Calculated properties

antifluorite magnesium silicide, -1% [111] uniaxial strain by PET-OMat-S (machine-learned potential) → energy relative to the unstrained cell 0.700 meV/atom, uniaxial stress, positive in tension -1.034 GPa
magnesium orthovanadate in Cmce, No. 64, +1.5% biaxial strain parallel to (100), zero out-of-plane strain by PBEsol → energy relative to the unstrained cell 4.285 meV/atom, mean in-plane stress, positive in tension 4.026 GPa
BaGeO3 in R-3, +0.5% biaxial strain in the (11-20) plane by rigid-ion Morse (force field) → energy relative to the unstrained cell 0.469 meV/atom, mean in-plane stress, positive in tension 1.062 GPa
Gd₃OSc in Pm3̄m, No. 221, biaxially strained by +1.2% in the (001) plane by MACE-MPA-0 (machine-learned potential) (remark: not the ground state) → energy relative to the unstrained cell 2.310 meV/atom, mean in-plane stress, positive in tension 1.268 GPa
Al₄C₄Si in P6₃mc, No. 186, biaxially strained by -0.75% in the (0001) plane by PBEsol → energy relative to the unstrained cell 1.882 meV/atom, mean in-plane stress, positive in tension -3.639 GPa
wurtzite magnesium selenide, -4.5% biaxial strain parallel to (101̄0), zero out-of-plane strain by PBEsol → energy relative to the unstrained cell 36.63 meV/atom, mean in-plane stress, positive in tension -5.392 GPa
B7P2As3Sb2 in R3m, +3.6% biaxial strain in the (11-20) plane by GFN1-xTB (tight binding) → energy relative to the unstrained cell 36.46 meV/atom, mean in-plane stress, positive in tension 11.10 GPa
Al₃GaO₈Zn₂ in R3̄m, No. 166, biaxially strained by -1.2% in the (0001) plane by PET-MAD-S 1.6 (machine-learned potential) → energy relative to the unstrained cell 3.583 meV/atom, mean in-plane stress, positive in tension -5.040 GPa
CSi₇ in P4̄m2, No. 115, biaxially strained by +1% in the (001) plane by GFN1-xTB (tight binding) → energy relative to the unstrained cell 1.827 meV/atom, mean in-plane stress, positive in tension 1.608 GPa
AgBC4N4 in P-43m, -3% uniaxial strain along [001] by PBEsol → energy relative to the unstrained cell 0.386 meV/atom, uniaxial stress, positive in tension -0.225 GPa
Cd₄Hg₂S₄SeTe in P1, No. 1, biaxially strained by +4.5% in the (001) plane by LDA → energy relative to the unstrained cell 28.40 meV/atom, mean in-plane stress, positive in tension 3.809 GPa
AsGa₂InP₂ in I4̄m2, No. 119, +3.6% biaxial strain parallel to (001), zero out-of-plane strain by GFN1-xTB (tight binding) → energy relative to the unstrained cell 26.54 meV/atom, mean in-plane stress, positive in tension 4.597 GPa
C₄Si₃Ti in Pmm2, No. 25, biaxially strained by +1% in the (001) plane by r²SCAN → energy relative to the unstrained cell 2.391 meV/atom, mean in-plane stress, positive in tension 3.436 GPa
AlB2PAs2 in Imm2, -2% uniaxial strain along [010] by PBEsol → energy relative to the unstrained cell 4.356 meV/atom, uniaxial stress, positive in tension -4.441 GPa
B₂NP in Pmc2₁, No. 26, biaxially strained by +3.6% in the (001) plane by GFN1-xTB (tight binding) → energy relative to the unstrained cell 39.25 meV/atom, mean in-plane stress, positive in tension 18.36 GPa
rock salt zinc oxide, strained +1.8% in shear between [110] and [001] by rigid-ion Morse (force field) → energy relative to the unstrained cell 1.131 meV/atom, shear stress 2.224 GPa